Calculations on the (010) orthorhombic HfTiSi4 surface (Amm2, no. 38) (7.2 Å film) with DFT-PBE yield a surface formation energy of 1.9 J/m^2.
With MACE-MPA-0 (machine-learned potential), we obtain for a neutral Se vacancy (site 1 of 3) in Sn4Ge2Se3Te3 (Pm) (24-atom cell, from the pure elements) a defect formation energy of 1.8 eV.
Calculations on a sheet of 1T-HfS2 (P-3m1) (1 layer) with optB86b-vdW yield an ionization potential (IP) of 6.5 eV.
Calculations on the (001) monoclinic GaNbSi2 surface (P2_1, no. 4) (5.0 Å film) with DFT-PBE (remark: doubtful: it includes the strain energy of another functional's geometry) yield a surface formation energy of 0.8 J/m^2.
With DFT-r2SCAN, we obtain for a nitrogen atom occupying a carbon lattice site (site 4 of 4) in monoclinic Si5C4Ge (Cm, no. 8) (25% N) a DOS near EF (about ±0.4 eV) of 0.157 states/eV per atom.
With DFT-PBE, we obtain for Ga3PAsSb (P3m1) an enthalpy of formation of -0.3 eV per atom.
With PBE+D3, we obtain for the (010) monoclinic MgZn3O4 surface (Cm, no. 8) (4.9 Å film) (remark: doubtful: it includes the strain energy of another functional's geometry) a surface formation energy of 1.4 J/m^2.
With DFT-PBE, we obtain for rhombohedral Al2CS (R3m, no. 160) a DOS near EF (about ±0.2 eV) of 0.137 states/eV per atom.
Calculations on an indium atom occupying a tin lattice site (site 3 of 3) in trigonal SnSiGe2 (P3m1, no. 156) (1 in 9) with DFT-PBEsol yield a cell length a of 4.111 Å, a c-axis length of 20.29 Å, an average distance from the dopant site to its 4 nearest neighbors of 2.560 Å and a per-atom volume change ΔV/V0 of -0.592 %.
With DFT-PBE, we obtain for the (0001) hexagonal lithium bismuthide surface (P6_3/mmc, no. 194) (4.3 Å film) an ionization potential (IP) of 3.0 eV. In experiments on Li3Bi (Fm-3m), the ionisation energy is 3.6 eV (photoemissive threshold).
With DFT-PBE, we obtain for orthorhombic Ta2W2GeSi7 (Imm2, no. 44) a DOS near EF (about ±0.4 eV) of 0.266 states/eV per atom.
With PET-OMat-S (machine-learned potential), we obtain for a free-standing 2D crystal of monoclinic TaWS4 (C2/m, no. 12) (1 layer) (remark: doubtful: it includes the strain energy of another functional's geometry) an enthalpy of formation of -0.9 eV per atom.